First-principles data

ωB97M-V//r²SCAN+rVV10 run on bulk NiCl2 (R-3m), etch reaction NiCl2(s) + 2 CF3COOH(g) → Ni(CF3COO)2(g) + 2 HCl(g) (remark: only r2SCAN+rVV10 has a lab check's verdict; another spin state is close in energy) finished: overall energy of reaction per atom etched = 2.94 eV
RPBE on r²SCAN geometries run on Ta2C (P-3m1), Ni migration by the vacancy mechanism, on Ta's site, paired with a vacancy of Ta (remark: not checked against measurements) finished: solute–vacancy binding energy (positive = attractive) = 0.86 eV